Computed values

Compound, Space group, Case, Theory, Result
trigonal Al1 Cu2 Ga1 O4, "P3̄m1, #164", +1% uniaxial strain along [0001], PBEsol, elastic strain energy 1.465 meV atom⁻¹; uniaxial stress σ (positive in tension) 4.713 GPa
2H-CuInO2, P63/mmc, "+3% uniaxial strain along [0001], other dimensions held", AM05, elastic strain energy 10.48 meV atom⁻¹
W3Mo5N8, P3m1, +2% biaxial strain in the (0001) plane, PET-OMat-S (machine-learned potential), elastic strain energy 12.54 meV atom⁻¹; half-trace of the in-plane stress tensor (compression negative) 9.753 GPa
BaCaF4, P4/mmm, +2% biaxial strain in the (001) plane, r²SCAN, elastic strain energy 4.104 meV atom⁻¹; half-trace of the in-plane stress tensor (compression negative) 2.351 GPa
Si5C3, P-43m, +3% biaxial strain in the (001) plane, PET-OMat-S (machine-learned potential), elastic strain energy 21.21 meV atom⁻¹; half-trace of the in-plane stress tensor (compression negative) 8.464 GPa
trigonal Al1 Ga1 N2, "P3m1, #156", "-2.4% biaxial strain in the (11-20) plane, other dimensions held", PBE, elastic strain energy 18.59 meV atom⁻¹; half-trace of the in-plane stress tensor (compression negative) -11.57 GPa
Mg2ZnO3, P-3m1, "-2.4% biaxial strain in the (0001) plane, other dimensions held", PBEsol, elastic strain energy 15.60 meV atom⁻¹; half-trace of the in-plane stress tensor (compression negative) -11.24 GPa
monoclinic Ge2 Pt5 Ru1 Si1, "Pm, #6", -2% biaxial strain in the (100) plane, PET-OMat-S (machine-learned potential), elastic strain energy 6.835 meV atom⁻¹; half-trace of the in-plane stress tensor (compression negative) -3.655 GPa